Task: estimate the rev-vdW-DF2//r2SCAN+rVV10 result for HCOOH on hydroxylated bixbyite In<sub>2</sub>O<sub>3</sub>(111) with 3.4 bridging OH per nm² (coverage 0.56 per nm², intact) (remark: not checked against measurements; at best metastable, as a reacted form is lower in r2SCAN+rVV10).
Answer: E<sub>ad</sub> (negative values indicate attraction to the surface) -0.81 eV

Task: estimate the HSE06-D3//r2SCAN+rVV10 result for B2H6 adsorbed on a free monolayer of WS2 (coverage 0.72 per nm², intact) (remark: not checked against measurements).
Answer: E<sub>ad</sub> (negative values indicate attraction to the surface) -0.33 eV

Task: estimate the rev-vdW-DF2//r2SCAN+rVV10 result for C2H6 adsorbed on amorphous Al2O3 with 7.2 F per nm² (coverage 0.90 per nm², intact) (remark: not checked against measurements; one small patch, and a learned potential made the glass; the surface is metastable, as it has a lower form).
Answer: E<sub>ad</sub> (negative values indicate attraction to the surface) -0.30 eV

Task: estimate the r2SCAN+rVV10 result for trisilylamine adsorbed on bare monoclinic HfO2(001) (coverage 0.95 per nm², intact) (remark: not checked against measurements; the surface is metastable, as it has a lower form; at best metastable, as a reacted form is lower in r2SCAN+rVV10; a bond of the surface opens).
Answer: E<sub>ad</sub> (negative values indicate attraction to the surface) -2.05 eV

Q: What does RPBE give for PH<sub>3</sub> adsorbed on the clean Ag(111) surface (coverage 0.87 per nm², intact) (remark: the same calculation in r2SCAN+rVV10 missed its lab check)?
A: The E<sub>ad</sub> (negative values indicate attraction to the surface) is -0.06 eV.

Q: What does r2SCAN+rVV10 give for GaMe3 adsorbed on zinc-blende ZnS(110), with one H2S for each top Zn, a third of them split into SH and H (coverage 0.82 per nm², intact) (remark: not checked against measurements)?
A: The E<sub>ad</sub> (negative values indicate attraction to the surface) is -0.77 eV.

Task: estimate the RPBE//rev-vdW-DF2 result for Si2H6 adsorbed on Si-terminated TaSi2(10-12) precovered with 11.8 Si per nm² (1.53 nm² cell) (remark: the same calculation in rev-vdW-DF2 missed its lab check on clean surfaces).
Answer: adsorption energy, with more negative values meaning stronger binding 0.28 eV

Task: estimate the optB88-vdW//rev-vdW-DF2 result for H2 adsorbed on Al-terminated Al3Ti(110) precovered with 17.1 Al per nm² (1.4 nm² cell) (remark: the same calculation in rev-vdW-DF2 missed its lab check on clean surfaces).
Answer: adsorption energy, with more negative values meaning stronger binding -0.05 eV and E<sub>ads</sub> − E<sub>ads</sub>(clean surface), positive if weaker 0.01 eV

Q: What does rev-vdW-DF2 give for CH<sub>3</sub> on PF<sub>3</sub>-precovered Ru(0001) (2.9 PF<sub>3</sub>/nm²) (1.02 nm² cell) (remark: this method missed its lab check on clean surfaces)?
A: The adsorption energy, with more negative values meaning stronger binding is -2.50 eV and the E<sub>ads</sub> − E<sub>ads</sub>(clean surface), positive if weaker is -0.01 eV.

Q: What does rev-vdW-DF2 give for N<sub>2</sub>O adsorbed on the MeCp-precovered Rh(111) surface (1.9 MeCp/nm²) (1.57 nm² cell) (remark: this method missed its lab check on clean surfaces)?
A: The adsorption energy, with more negative values meaning stronger binding is -0.83 eV.

Task: estimate the HSE06-D3//r2SCAN+rVV10 result for GaEt3 adsorbed on fluorinated β-Ga2O3(010), with 2.9 terminal F and 8.7 bridging F per nm² (coverage 0.73 per nm², intact) (remark: not checked against measurements; the surface is metastable, as it has a lower form; at best metastable, as a reacted form is lower in r2SCAN+rVV10).
Answer: E<sub>ad</sub> (negative values indicate attraction to the surface) -1.16 eV

Task: estimate the rev-vdW-DF2 result for Al(CH3CH(CH2)CH3)2(EtCp) adsorbed on Al-terminated NiAl(100) (remark: this method missed its lab check; a bond is so stretched that an adsorbate may be little more than its pieces; an adsorbate's ring lies on the surface, and has nearly left its metal; some starts fell apart, so it may be short-lived).
Answer: adsorption energy, with more negative values meaning stronger binding -2.91 eV and E<sub>form</sub> (ref. Al(s), CH<sub>4</sub>(g), H<sub>2</sub>(g)) 9.14 eV

Task: estimate the optB88-vdW//rev-vdW-DF2 result for SiCl4 adsorbed on Ni/Si-terminated NiSi(111) precovered with 7.8 Ni per nm² (1.16 nm² cell) (remark: the same calculation in rev-vdW-DF2 missed its lab check on clean surfaces).
Answer: adsorption energy, with more negative values meaning stronger binding -0.93 eV

Task: estimate the r2SCAN+rVV10//rev-vdW-DF2 result for the Ir(C<sub>2</sub>H<sub>4</sub>)<sub>2</sub>(acetylacetonato) complex on Ir(211) pre-dosed with 5.5 H per nm² (1.82 nm² cell, acac: acetylacetonate) (remark: the same calculation in rev-vdW-DF2 missed its lab check on clean surfaces).
Answer: adsorption energy, with more negative values meaning stronger binding -2.62 eV

Task: estimate the RPBE//rev-vdW-DF2 result for AlH(CH<sub>3</sub>)I on η2-CuAl(001) with mixed Al/Cu termination (cell axes ordered b < c < a) (remark: the same calculation in rev-vdW-DF2 missed its lab check).
Answer: adsorption energy, with more negative values meaning stronger binding -1.44 eV and formation energy (reference phases: Al(s), CH<sub>4</sub>(g), HI(g), H<sub>2</sub>(g)) -1.34 eV

Task: estimate the RPBE-D3//r2SCAN+rVV10 result for pyridine adsorbed on diamond(111), with one H on each top C atom (coverage 1.14 per nm², intact) (remark: not checked against measurements).
Answer: E<sub>ad</sub> (negative values indicate attraction to the surface) -0.38 eV